extra H atom at the dangling bond of a C atom bound to three Si atoms near the interface in model 3 of SiO2 on the (0001) and (000-1) faces of 4H-SiC, 0.9 Å into the 4H-SiC from its (000-1) carbon-face interface with SiO2 (interface 2)
functional: r2SCAN
remark: one site in one model; this method missed its lab check
d(C-H), q = 0: 1.100 Å
harmonic C-H stretch wavenumber, charge state 0: 2996 cm^-1
C-H stretching-mode wavenumber including anharmonicity, charge state 0: 2876 cm^-1
harmonic C–D stretching frequency, charge state 0: 2200 cm^-1
anharmonic C-D stretching frequency, charge state 0: 2134 cm^-1